WPtNi (space group I4mm) by DFT-LDA (remark: doubtful: it includes the strain energy of another functional's geometry) → energy of formation -0.2 eV per atom
CaPt2Ga2 (space group P4/nmm) by r2SCAN meta-GGA → energy of formation -1.0 eV per atom
Ta2Mo3S5Se5 (space group Cm) by r2SCAN+D3(BJ) → energy of formation -1.0 eV per atom
PtGeTe (space group Pca21) by DFT-LDA (remark: doubtful: it includes the strain energy of another functional's geometry) → energy of formation -0.5 eV per atom
Hf4Fe2PdPtSb4 (space group I-4) by r2SCAN meta-GGA → energy of formation -0.7 eV per atom
Nb2Ti3C5 (space group C2/m) by DFT-LDA (remark: doubtful: it includes the strain energy of another functional's geometry) → energy of formation -0.9 eV per atom
FePt3Ga (space group C2/c) by SevenNet-0 (machine-learned potential) → energy of formation -0.4 eV per atom
VCrMnSi (space group F-43m) by OFR2 (remark: doubtful: it includes the strain energy of another functional's geometry) → energy of formation -0.4 eV per atom
AlPSiS (space group P3m1) by r2SCAN+D3(BJ)-ATM → energy of formation -0.6 eV per atom
RhAuCu2 (space group P4/mmm) by DFT-LDA → energy of formation 0.1 eV per atom
Hf6GaSb2 (space group P-62m) by BEEF-vdW → energy of formation -0.4 eV per atom
Fr6H2BrF3 (space group Cm) by PET-MAD-S 1.6 (machine-learned potential) → energy of formation -1.7 eV per atom
CuAg2InTiSe4 (space group P-42m) by SCAN → energy of formation -0.5 eV per atom
MgGa2Te4 (space group I-42m) by DFT (PBEsol) → energy of formation -0.4 eV per atom
CaRhBi2 (space group P4/nmm) by DFT-LDA (remark: doubtful: it includes the strain energy of another functional's geometry) → energy of formation -0.5 eV per atom
Ti4MoBi (space group C2/m) by PET-MAD-S 1.6 (machine-learned potential) → energy of formation -0.1 eV per atom